DFT results

1. Hf2NiCu3Ga2 (P3m1), neutral Ga vacancy (next to 6 Cu), 32-atom cell, from the pure elements: PET-OMAD-S (machine-learned potential) formation enthalpy 2.47 eV
2. Rb3LuF6 (C2/m), O substituting for F (3-fold site), substitution level 1/18: HISS computed largest energy gap near the Fermi level 4.998 eV, computed HOMO-LUMO energy gap ΔEHL 4.998 eV, net spin magnetic moment per cell 1 μ_B, max. atomic spin moment ms 0.893 μ_B
3. CuRh2O4 (Fd-3m), neutral Rh vacancy defect, 28-site supercell: r²SCAN avg. 1NN radial relaxation around the defect (+ outward, − inward) 0.175 Å, maximum displacement of a host atom from its unrelaxed position 0.229 Å
4. ordered Hf0.25Zr0.75Se1.5Te0.5 (P3m1), P substituting for Se (site 2 of 6), substitution level 1/18: r²SCAN DOS near EF (about ±0.4 eV) 0.140 states/eV per atom
5. ordered Hf2BiSb0.5As0.5 (P-3m1), Si substituting for As, substitution level 1/4: r²SCAN cell length a 4.020 Å, cell length c 13.50 Å, average distance from the dopant site to its 6 nearest neighbors 2.601 Å, relative change in mean atomic volume -0.070 %
6. D019 Ti3Al, (10-10) facet, thickness t = 9.9 Å: LDA (remark: doubtful: it includes the strain energy of another functional's geometry) surface energy per unit area 2.33 J/m²
7. AgCuNiSn (Ama2), (010) facet, thickness t = 8.9 Å: GGA-PBEsol work function 4.45 eV
8. RhZn15 (P312), neutral Zn vacancy defect (site 1 of 5), 48-atom cell, Rh-rich growth conditions: r²SCAN formation enthalpy 0.18 eV
9. Hf4GeC2P (P-6m2), (11-20) facet, thickness t = 8.3 Å: r²SCAN avg. NN distance rNN 2.317 Å, slab thickness d between the centres of the outermost atoms 7.387 Å, minimum distance between any two atoms 2.158 Å
10. TiNbMoAl5 (P4/mmm), neutral Al vacancy defect (next to 6 Al, 2 Mo, 2 Nb and 2 Ti), 32-atom supercell, elemental reference states: rev-vdW-DF2 (remark: doubtful: it includes the strain energy of another functional's geometry) formation enthalpy 1.89 eV
11. ZrNb2N3 (P-6m2), O substituting for N (site 1 of 3), substitution level 1/24: SevenNet-l3i5 (machine-learned potential) energy of substitution -1.20 eV
12. Ca4La3YIr4Zn4 (C2): HSE formation energy -0.50 eV atom⁻¹
13. VMn2As (Fm-3m): r²SCAN cell length a 5.678 Å
14. Ca3STe2 (P-3m1), neutral Ca interstitial, 24-atom supercell, elemental reference states: GGA-PBEsol formation enthalpy 3.03 eV
15. ScTiNi (P-62m), Mg substituting for Sc, substitution level 1/9: GGA-PBEsol energy of substitution 0.58 eV
16. ordered ZrAuAl0.5Ga0.5 (P-4m2): GGA-PBEsol polycrystalline shear wave velocity 2.445 km/s, Debye temperature (elastic) 298.9 K
17. InGa5AlSb7 (Cm), neutral Sb vacancy defect (site 5 of 7), 42-atom supercell, elemental reference states: PET-OMat-S (machine-learned potential) formation enthalpy 1.62 eV
18. cubic BaFeO3 (Pm-3m), Sb substituting for Fe, substitution level 1/7: r²SCAN cell length a 3.982 Å, average distance from the dopant site to its 6 nearest neighbors 2.001 Å, relative change in mean atomic volume 3.276 %
19. Eu2PI (R-3m): r²SCAN computed bandgap 0.00 eV
20. Rb5CuSb2 (R-3m): r²SCAN bulk modulus 16 GPa
21. Ca2MgTe3 (Immm): r²SCAN+D3(BJ) formation energy -1.60 eV atom⁻¹
22. Y5ScN6 (C2/m): GGA-PBEsol V/N 13.8 Å³/atom
23. Mg2Y3Sc (P4/mmm), (101) facet, thickness t = 13.9 Å: r²SCAN (remark: doubtful: the cells may differ in a second way, such as a distortion that only some of them made, so their differences needn't come from the stated change) work function 3.25 eV
24. ZnAs2 (P21/c): LDA (remark: doubtful: it includes the strain energy of another functional's geometry) formation energy -0.03 eV atom⁻¹; vs measured: formation enthalpy = -7.6 kcal/mol (298 K)
25. BaIrO3 (P63mc), (11-20) facet, thickness t = 11.4 Å: HISS (remark: doubtful) work function 5.01 eV
26. BaLaSb (I4/mmm): HSE V/N 38.6 Å³/atom
27. Fe4Pt5 (I4/mmm), (110) surface, 5.7 Å film: MEAM (force field) surface energy per unit area 2.49 J/m²
28. Nb2Co3Zn2 (R-3m), (0001) surface, 12.6 Å film: GGA-PBEsol surface energy per unit area 1.24 J/m²
29. Mn2Zr2CGe2 (I4/mmm): HSE computed bandgap 0.00 eV
30. Ta2Nb2Ru (I4/mmm), (110) facet, thickness t = 4.5 Å: HSE computed bandgap 0.00 eV
31. Au2AgAlTe4 (I-42m), neutral antisite Au on the Te sublattice, 32-site supercell: r²SCAN avg. 1NN radial relaxation around the defect (+ outward, − inward) 0.032 Å, maximum displacement of a host atom from its unrelaxed position 0.270 Å
32. Ga2AlAsSe3 (Cm), (010) surface, 3.9 Å film: WC computed lowest direct band-gap energy E_dir 2.552 eV